Simulation summary

Compound & Space group & System & observed & Theory & Remark & Result \\
\hline
SnPdTi & No. 216 & on the lattice of HfPdSn & - & GGA-PBEsol & - & frequency of the lowest Γ-point optical mode (negative values denote imaginary frequencies) 169.0 1/cm; double refraction (n_e − n_o) 0.000 \\
Al4P2AsSb & No. 25 & - & - & GGA-PBEsol & - & reciprocal of the direction-averaged inverse hole effective mass 0.365 m0 \\
Zn2SnMgO4 & No. 12 & - & - & DFT-LDA & doubtful & average electron effective mass 0.72 m0 \\
PtSnS3Se & - & freestanding sheet, +1.5% uniaxial strain along a shortest lattice vector & - & GGA-PBE & - & lattice parameter a 3.739 Å; unit-cell parameter b 6.344 Å; mean NN distance 2.457 Å; separation of the outermost nuclei along the surface normal 2.796 Å; min. Se–1NN distance 2.522 Å; maximum first-shell bond length around selenium 2.707 Å \\
Ge3Si & No. 115 & +1.5% uniaxial strain along [100] & - & GFN1-xTB (tight binding) & - & frequency of the lowest Γ-point optical mode (negative values denote imaginary frequencies) 71.03 1/cm \\
Hg3Mg3BeS7 & No. 160 & +1.5% biaxial strain in the (0001) plane, other dimensions held & - & DFT-LDA & - & mean NN distance 2.396 Å; min. S–1NN distance 2.063 Å; maximum first-shell bond length around sulfur 2.523 Å \\
ZnCdF4 & No. 65 & - & - & GGA-PBEsol & - & total (electronic + ionic) dielectric constant 7.8 \\
Ni6CoMn & No. 123 & -1.5% uniaxial strain along [001], other dimensions held & - & MEAM (force field) & - & energy relative to the unstrained structure 2.025 meV per atom; σ (uniaxial, tension positive) -3.951 GPa \\
Li2PtCd & F-43m & - & - & GGA-PBEsol & - & elastic constant C44 40.73 GPa; Hill-averaged Poisson ratio 0.403 \\
Al8WTaTi2 & No. 44 & - & - & GGA-PBEsol & - & formation enthalpy -0.27 eV atom⁻¹ \\
Ga2AgAs2 & No. 65 & - & - & PET-OMat-S (machine-learned potential) & - & average volume per atom 20.2 Å^3/atom \\
MoZr2TiB8 & No. 47 & - & - & PET-OMat-S (machine-learned potential) & - & formation enthalpy -0.84 eV atom⁻¹ \\
hcp Ir & - & - & - & PET-OMAD-S (machine-learned potential) & - & ΔE vs. FCC 76.10 meV per atom \\
ReNbS4 & - & freestanding sheet, +1.6% biaxial strain in its plane & - & GGA-PBE & - & mean NN distance 2.421 Å; separation of the outermost nuclei along the surface normal 3.161 Å; min. Nb–1NN distance 2.464 Å; maximum first-shell bond length around niobium 2.477 Å \\
Zn2SeS & No. 115 & -1% biaxial strain in the (001) plane & - & GGA-PBEsol & - & lattice parameter a 3.849 Å; cell parameter along the c axis 5.563 Å; mass per unit volume 4.872 g/cm3; mean NN distance 2.353 Å; min. Se–1NN distance 2.419 Å; maximum first-shell bond length around selenium 2.419 Å \\
GaInO3 & No. 194 & +1.6% biaxial strain in the (0001) plane & - & WC & - & average electron effective mass 0.16 m0 \\
AuAgCo2 & No. 187 & - & - & r2SCAN meta-GGA & - & total magnetic moment per atom 0.95 μB/atom \\
SnZrPtSe6 & - & freestanding sheet & - & WC & - & electron affinity (EA) 4.98 eV \\
SnSb2O6 & No. 146 & +1.5% uniaxial strain along [11-20], other dimensions held & - & DFT-LDA & - & average electron effective mass 1.42 m0 \\
InAlN2 & R-3m & - & - & DFT-LDA & - & formation enthalpy -0.69 eV atom⁻¹ \\
rock-salt HfN & - & - & C44 150 GPa (rock salt), Poisson's ratio 0.25 (cubic), Debye temperature 291 K (NaCl type, 298 K, diffraction, X-ray Debye-Waller factors) & TPSS & - & elastic constant C44 118.3 GPa; Hill-averaged Poisson ratio 0.257; v_L (polycrystal) 6.006 km/s; transverse acoustic velocity v_T in polycrystalline form 3.437 km/s; Debye temperature from elastic wave velocities 502.3 K \\
Mo4ZrHf & No. 216 & - & - & GGA-PBE & doubtful: it includes the strain energy of another functional's geometry & formation enthalpy -0.15 eV atom⁻¹ \\
Mo5Ta3 & No. 47 & - & - & MACE-MPA-0 (machine-learned potential) & - & formation enthalpy -0.11 eV atom⁻¹ \\
GaB5N3As3 & No. 187 & on the lattice of GaB5N3P3 & - & rev-vdW-DF2 & - & mean NN distance 1.783 Å; average As-site bond length (3 nearest neighbors) 1.815 Å \\
SnSrSc2O6 & No. 146 & - & - & MACE-MPA-0 (machine-learned potential) & - & frequency of the lowest Γ-point optical mode (negative values denote imaginary frequencies) 116.2 1/cm \\
Mo3NbS8 & No. 25 & - & - & r2SCAN+D3(BJ) & - & maximum first-shell bond length around sulfur 2.449 Å \\
C11b AlCr2 & - & -1% uniaxial strain along [110] & - & GGA-PBEsol & without LO-TO splitting & highest Γ-point phonon frequency 396 1/cm \\
ZrSSe & No. 10 & - & - & r2SCAN+D3(BJ) & - & mass per unit volume 4.625 g/cm3; mean NN distance 2.605 Å; lattice parameter a 6.045 Å; unit-cell parameter b 3.726 Å; cell parameter along the c axis 6.449 Å; lattice parameter β (conventional cell) 91.13 ° \\
Na2SiO3 & Cmc21 & -1% biaxial strain in the (010) plane & - & WC & doubtful & reciprocal of the direction-averaged inverse hole effective mass 3.247 m0 \\
ZnMgSiO4 & No. 74 & +2.4% uniaxial strain along [001] & - & SevenNet-0 (machine-learned potential) & - & energy relative to the unstrained structure 3.131 meV per atom; σ (uniaxial, tension positive) 4.171 GPa \\
LiCu2Lu & No. 225 & - & - & PET-OMAD-S (machine-learned potential) & - & compression modulus 68 GPa \\
HfNbTi2O8 & Pmmm & at 16 GPa & - & r2SCAN meta-GGA & - & DOS within ~0.4 eV of E_F 0.347 states/eV per atom \\